Compound & Symmetry & System & Theory & Remark & Result \\
\hline
elementary step AlH(acac)(ads) → AlH(ads) + acac(ads) on Ni2Al3(10-11) with Al termination & - & acac: acetylacetonate & harmonic transition-state theory on optB88-vdW//rev-vdW-DF2 & the same calculation in rev-vdW-DF2 missed its lab check on barriers & log10 of the rate constant of the forward reaction in s⁻¹ at 200 °C 2.5; log10 of the rate constant of the forward reaction in s⁻¹ at 300 °C 4.4; log10 of the rate constant of the forward reaction in s⁻¹ at 400 °C 5.7; common logarithm of the rate constant of the back reaction in s⁻¹ per site, at 300 °C and unit coverages 5.4 \\
the reaction Mo(N(CH3)2)* → Mo* + N(CH3)2* on Mo/Si-terminated tetragonal MoSi2(110) & - & - & harmonic transition-state theory on r2SCAN+rVV10//rev-vdW-DF2 & the same calculation in rev-vdW-DF2 missed its lab check on barriers & log10 of the rate constant of the forward reaction in s⁻¹ at 200 °C 0.9; log10 of the rate constant of the forward reaction in s⁻¹ at 300 °C 2.8; log10 of the rate constant of the forward reaction in s⁻¹ at 400 °C 4.2; common logarithm of the rate constant of the back reaction in s⁻¹ per site, at 300 °C and unit coverages 9.4 \\
a-InGaO (In:Ga = 1:1) & - & O atom (bonded to 2 In and 1 Ga; 2.77 Å from the defect) at an O vacancy with one H 2.1 Å away (charge -1; as H on metal; the missing O was bonded to 1 In and 2 Ga; the metals nearest to the vacant site are Ga at 1.4 Å, In at 1.7 Å, Ga at 2.5 Å, Ga at 3.4 Å and Ga at 3.4 Å) & HSE06 on r2SCAN geometries & such values missed their lab check; a learned potential made the glass; the structure isn't a minimum in HSE06; metals trap two of the electrons, and in HSE06 such forms are almost never as stable as charge +1 & NQCC C_Q for ¹⁷O 6.62 MHz \\
single chlorine adatom supported on monolayer ZrS2 in the 1T phase & - & - & HSE06+D3(BJ)//r2SCAN+rVV10 & not checked against measurements & Ead, free-atom reference (negative for exothermic adsorption) -0.876 eV \\
2H-WSe2 & P63/mmc & O on Se's site next to O on Se's site, 2H polytype, at the measured lattice, charge 0, D3h symmetry, local vibrational mode: the 3rd highest of 4, shared by the defect's O and O, 2-fold degenerate & DFT (r2SCAN) & - & harmonic wavenumber 482 cm-1; harmonic frequency with ¹⁸O replacing ¹⁶O at both O sites of the defect 456 cm-1 \\
gaseous MoO2Cl(OMe) & - & name: chloro(methoxo)dioxomolybdenum & binary-encounter-Bethe (BEB) theory on Hartree-Fock orbitals with an ωB97M-V threshold & not checked against measurements & ionization rate constant Kiz for Maxwellian electrons at Te = 2 eV 9.7e-17 m³/s; ionization rate constant Kiz for Maxwellian electrons at Te = 3 eV 1.2e-15 m³/s; ionization rate constant Kiz for Maxwellian electrons at Te = 5 eV 1e-14 m³/s \\
N-doped amorphous Ga-Zn-O (one N_O, Ga:Zn = 2:1) & - & O site, first coordination shell in the undefected structure: 2 Ga (1.83, 1.84 Å) + 1 Zn (2.02 Å) & HSE06 (relaxed in HSE06) & a learned potential made the glass; not checked against measurements, and a related check on crystals missed; one site in one model & correlation energy U 1.20 eV \\
rutile SnO2 & P42/mnm & point defect Hg_Sn, charge -1, spin 1/2, about C2h symmetry, nucleus: O with 2 Sn at 2.03 Å and 1 Hg at 2.14 Å, 2.14 Å from the atom with the most spin, mean of 2 alike & DD-PBE0 on HSE06 geometries & - & ¹⁷O Fermi contact term -72.2 MHz; ¹⁷O anisotropic HFCC A_aniso (A∥ = A_iso + 2A_aniso) -25.8 MHz; eQV_zz/h at the ¹⁷O nucleus 7.99 MHz; Voronoi atomic spin population ρ 0.154 electrons \\
zinc-blende BN & - & nearest-neighbor V_N–Si_B pair, charge -1, spin 1/2, about C1 symmetry, nucleus: B with 4 N at 1.54 to 1.57 Å, 2.48 Å from the atom with the most spin & hybrid DFT (HSE06) & in a test radical the isotropic part was over 25% off the all-electron value & A(¹¹B) principal value (smallest in magnitude) 10.3 MHz; intermediate-magnitude principal value of the ¹¹B hyperfine tensor 10.7 MHz; largest-magnitude principal value of the ¹¹B hyperfine tensor 15.9 MHz; core-polarization correction to the ¹¹B Fermi-contact hyperfine coupling -1.39 MHz \\
O-deficient site (V_O) with 2 H added, close to the a-HfO2/a-SiO2 interface & - & depth in a-HfO2 = 5.5 Å, relative to interface 1 & hybrid DFT (HSE06) & one site in one model; this method missed its lab check & isotropic Hf-177 hyperfine coupling constant of the atom with the largest spin density, charge state +1 59.6 MHz \\
monoclinic Ga2O3 & - & point defect Ni_Ga, Ga(oct) site, q = +1, N_def = 1×10²⁶ m⁻³, no scattering by free electrons or holes, cell edges a > c > b & PBEsol (partly with r2SCAN force constants) + T-matrix and Boltzmann transport & the same calculation in r2SCAN missed its lab check on dopants that give free carriers; the defect's scattering is probably a little low; the change in the bonds probably reaches beyond the atoms calculated & κL along a at 300 K 12.0 W m-1 K-1; lattice contribution to the thermal conductivity along [010] at 300 K 19.8 W m-1 K-1; lattice thermal conductivity κL along c* at 300 K 15.7 W m-1 K-1 \\
cyclo[C(CH3)(SiI2)CHCHCHCH]* → (MeCp)* + SiI2* on the Si-terminated ZrSi2(021) surface (axes c < a < b) & - & - & RPBE//rev-vdW-DF2 & not checked against measurements & energy of reaction with all species adsorbed separately -1.19 eV \\
wurtzite GaN alloyed with Mg and Ti at 8.33% and 8.33% of the cation sites, respectively & - & +2% biaxially strained (0001) film, disorder represented by a single Ga40Mg4Ti4N48 SQS, concerted polarization flip through the flat-layered hexagonal structure & r2SCAN+rVV10 & - & average relative displacement of anions and cations on polarization reversal 1.177 Å; effective charge per anion over the polarisation reversal path -3.08 e \\
nonpolar orthorhombic Pbcn polymorph of HfO2 at cation fractions of 6.25% Ca and 6.25% W & - & stress-free, Hf28Ca2W2O64 SQS supercell, one configuration & DFT-PBEsol & not checked against measurements & shortest pseudocubic lattice parameter 4.910 Å; intermediate-length cell edge in the pseudocubic setting 5.208 Å; longest pseudocubic lattice parameter 5.726 Å \\
zirconium-doped cubic SrTiO3 (space group Pm-3m), 12.5% Ti-site substitution, 2.1×10²¹ cm⁻³ & - & neutral dopants in a periodic supercell, undoped r2SCAN lattice parameters, without SOC & TASK on r2SCAN geometries & not checked against measurements; forms that distort the whole host were lower & shift of the valence band maximum on doping, referenced to the host atomic cores -0.051 eV; Bloch spectral weight of the VB edge 99 %; Zr contribution to the valence band maximum 0.0 %; conduction-band shift ΔEc relative to the undoped crystal, aligned at the host cores 0.062 eV; Bloch spectral weight of the CB edge 70 %; proportion of the CBM wavefunction residing on Zr 0.5 % \\
borosilicate glass (Si30B8O72 model, Si:B = 15:4) & - & reaction Si-O + NH3 → Si-NH2 + H-O of one molecule with one Si-O bond, after reaction at a typical 1.61 Å bond between the Si under attack (4 O neighbors) and the leaving O (2 Si neighbors, bond angle 153°) & r2SCAN+rVV10 & the glass is a bond-switching model & d(Si–O) between the attacked and leaving atoms 3.17 Å; separation between the Si under attack and the incoming molecule's N 1.71 Å; distance between the attacking molecule's nitrogen and the transferring hydrogen 1.59 Å; distance between the leaving O and the transferred H 1.00 Å \\
amorphous phase of In-Ga-Zn-O with 3:1:1 cation stoichiometry & - & Zn atom (bonded to 4 O; 3.75 Å from the defect) at interstitial H (charge -1; as a hydroxyl; nearest metals In at 2.3 Å, Zn at 2.3 Å, Zn at 2.6 Å, In at 2.7 Å and In at 2.8 Å) & DFT (r2SCAN) & such values missed their lab check; a learned potential made the glass; it may ionize in a larger cell; metals trap two of the electrons, and in HSE06 such forms are almost never as stable as charge +1 & ⁶⁷Zn C_Q -18.0 MHz; quadrupolar asymmetry parameter ηQ 0.50 \\
cleavage of the Ti–N bond in TiF3-NHTi(OH)3 by HO2⁻ in aqueous solution, the O-O bond of the attacking HO2⁻ staying whole, TiF3-NHTi(OH)3 modelling oxidized Ti nitride surfaces & - & with 3 extra explicit water molecules and 1 M etchant, route where the new group first attaches to the metal & ωB97M-V/SMD//B3LYP-D4 & this method missed its lab check; includes the metal's uptake of water; the metal may hold too few waters; forms with a further bridge, which can be much lower, were left out & Gibbs free energy at 25 °C of the 3rd intermediate (bond uncleaved, newly coordinated non-aqua ligand on the metal) minus that of the isolated reactants -167.7 kJ mol⁻¹; G_rel of the 4th TS (Ti–N bond-breaking step, 25 °C, separated reactants as reference) -142.7 kJ mol⁻¹; Gibbs free energy of the product complex relative to the separated reactants at 25 °C -219.7 kJ mol⁻¹ \\
rearranged form of amorphous Al2O3 with F & - & one impact of a neutral 25 eV Ar atom, incident along the normal, aimed at a point 0.1 Å from the highest atom, which is F, on a line that passes 0.07 Å from F 1.3 Å above the top and 0.98 Å from Al at the top, slab at 0 K & r2SCAN molecular dynamics & one trajectory, not a mean; a learned potential made the glass & final Ek(remaining atoms) at t = 325 fs 6.50 eV; end-of-run PE gain (after 325 fs) 8.68 eV; accumulated damping loss E_damp to the surrounding solid at the last time step (t = 325 fs) 8.90 eV \\
the reactant complex of the gas-phase reaction HfCp2Cl2 + Si(NH2)4 → Hf(NHSi(NH2)3)Cp2Cl + HCl & - & singlet; second reactant: a molecular model of an amino group; surface modeled: silicon nitride & PW6B95-D3(BJ)//ωB97X-D3(BJ) & not checked against measurements & enthalpy relative to the separated reactants at 298 K -35.5 kJ mol⁻¹ \\
a-InGaO (In:Ga = 1:2) & - & hydroxyl's H at an O vacancy holding two H (charge +2) & DFT (r2SCAN) & such values missed their lab check, which had only other elements; a learned potential made the glass; some sites aren't minima in HSE06; some sites include a lasting rearrangement of the glass & site-averaged ²H NMR quadrupolar coupling magnitude C_Q (8 sites) 0.245 MHz; ²H quadrupole coupling e²qQ/h (C_Q), smallest magnitude among 8 sites 0.189 MHz; ²H quadrupole coupling e²qQ/h (C_Q), largest magnitude among 8 sites 0.283 MHz; 1σ variation over 8 sites in the unsigned ²H NMR quadrupolar coupling C_Q 0.034 MHz \\
hydroxylated monoclinic HfO2(-111), with 2.3 terminal OH and 2.3 bridging OH per nm² & - & band of the umbrella of CH3 bonded to C (mixed with the bend of CH bonded to two C and Ru; C-C stretch of CH bonded to two C and Ru; one mode per cell) at the reacting site after the step O-H* + Ru(EtCp)(dmpd) → O-Ru(EtCp)* + Hdmpd (dmpd = 2,4-dimethylpentadienyl), 1.3 nm² cell & rev-vdW-DF2 & not checked against measurements; the product may have lower forms & infrared intensity per cell for polarization perpendicular to the surface 0.5 km/mol \\
a-GaZnO (Ga:Zn = 1:2) & - & O atom (bonded to 1 Ga and 3 Zn; 2.46 Å from the defect) at an O vacancy (charge +2; the missing O was bonded to 1 Ga and 2 Zn; nearest metals Zn at 1.8 Å, Ga at 1.9 Å, Zn at 2.2 Å, Ga at 3.1 Å and Zn at 3.4 Å) & HSE06 on r2SCAN geometries & such values missed their lab check; a learned potential made the glass; includes a lasting rearrangement of the glass; the sign means little, as η is near 1 & NQCC C_Q for ¹⁷O -1.93 MHz \\
wurtzite AlN & P63mc & C on N's site next to Mg on Al's site, in its lowest form at each charge & hybrid DFT (HSE06) & the pair may not be bound; not checked against measurements & relaxation volume (charge state -2, electron reservoir at the VBM) 9.7 Å3; ΔV_rel (q = -2, EF = EC) -4.3 Å3; gradient of formation energy against tensile biaxial strain, (001) plane, charge -2, p-type limit (EF at VBM) -479 meV/%; first derivative of the defect formation energy with respect to tensile strain, [100] uniaxial stress, q = -2, Fermi level pinned at the top of the valence band -170 meV/% \\
all-amorphous Al2O3-on-InGaZn4O7 stack & - & In atom (bonded to 5 O at 2.05 to 2.15 Å; 2.3 Å from the defect's centre; 2.1 Å into the amorphous InGaZn4O7 from the interface) at an O vacancy (charge +2; 1.4 Å into the amorphous InGaZn4O7 from the interface) in a stack & HSE06 ΔSCF & atoms' shifts narrowly missed their lab check; one small model of the interface & core-level shift (CLS) of In 3d from its mean binding energy inside the pristine (defect-free) amorphous InGaZn4O7 0.42 eV \\
3C-SiC (space group F-43m) doped with 1.5×10²¹ cm⁻³ S occupying 3.12% of the C sites & - & neutral dopants in a periodic supercell, undoped r2SCAN lattice parameters, without SOC & HSE06 on r2SCAN geometries & not checked against measurements & shift of the valence band maximum on doping, referenced to the host atomic cores -0.113 eV; Bloch spectral weight of the VB edge 99 %; S contribution to the valence band maximum 1.8 %; conduction-band shift ΔEc relative to the undoped crystal, aligned at the host cores -0.245 eV; Bloch spectral weight of the CB edge 99 %; proportion of the CBM wavefunction residing on S 3.0 % \\
a-InGaO (In:Ga = 1:5) & - & O atom (bonded to 1 In and 2 Ga; 2.54 Å from the defect) at an O vacancy (charge 0; the missing O was bonded to 3 Ga; nearest metals Ga at 1.9 Å, Ga at 2.2 Å, Ga at 2.4 Å, Ga at 2.6 Å and Ga at 3.9 Å) & DFT (r2SCAN) & not checked against measurements; a learned potential made the glass; with the core hole its sign may differ & O 1s XPS binding energy shift (initial-state approximation) referenced to the mean of all O sites in the defect-free film -0.15 eV; change in the atom's initial-state O 1s binding energy on introducing the defect 0.32 eV \\
clean hexagonal 4H-SiC(11-20) & - & C atom (bonded to H and 2 C, and to Si of the surface) of intact adsorbed pyridine, surface coverage 0.93 nm⁻² & r2SCAN ΔSCF on r2SCAN+rVV10 geometries & - & C 1s BE (vs. E_vac of the adsorbate-free surface, one-point calibration to experiment) 289.18 eV; C 1s CLS relative to the substrate component 1.37 eV; initial-state term of ΔEB(C 1s) relative to the substrate line 0.57 eV; C 1s core-level shift from the substrate line (final-state part only) 0.80 eV \\
α-quartz SiO2(10-10) with 7.6 vicinal silanols per nm² & - & reaction O-H* + WF6 → O-WF5* + HF (first ligand exchange), slab model with a 1.31 nm² lateral cell & transition-state theory on RPBE//r2SCAN+rVV10 & r2SCAN+rVV10 missed its lab check on barriers & common logarithm of the barrier-crossing frequency per free site, in s⁻¹, from the gas at 1 Torr and 100 °C -20.1; common logarithm of the barrier-crossing frequency per free site, in s⁻¹, from the gas at 1 Torr and 200 °C -15.8; common logarithm of the barrier-crossing frequency per free site, in s⁻¹, from the gas at 1 Torr and 300 °C -13.0; common logarithm of the barrier-crossing frequency per free site, in s⁻¹, from the gas at 1 Torr and 400 °C -10.9 \\
the reaction Ni(iPr-dad)2(g) + 1/2 CH3OH(g) + 12 O2(g) → Ni(s) + 12 CO2(g) + 4 HCN(g) + 1/2 CO(g) + 15 H2(g) & - & iPr-dad: 1,4-diisopropyl-1,4-diazabutadiene & RPBE//rev-vdW-DF2 & this method missed its lab check, putting depositions too far uphill & ΔE_rxn (electronic) -38.41 eV; Gibbs reaction energy at 200 °C, all gases at 1 bar each -52.60 eV; Gibbs reaction energy at 300 °C, all gases at 1 bar each -54.94 eV; Gibbs reaction energy at 400 °C, all gases at 1 bar each -57.31 eV \\
otherwise H-terminated Si(110) & - & reaction GeCl4(g) → GeCl3* + Cl* (dissociative adsorption) at two top atoms that face each other across a trough (bare Si and bare Si), slab model with a 1.25 nm² lateral cell & rev-vdW-DF2//r2SCAN+rVV10 & not checked against measurements & binding energy before reaction (negative if bound) -0.37 eV; energy of reaction, from isolated reactants to product -2.99 eV \\
bare MgO(100) & - & ordered monolayer of the sulfonic acid C4H10O3S (R-SO3H → RSO3* + H*, R = butyl, H* on a surface anion), 3.79 molecules per nm², 1 per cell & rev-vdW-DF2 & this kind of calculation missed its lab check & ML thickness (top atom of uncoated substrate to top atom of film, leaving out H) 6.6 Å \\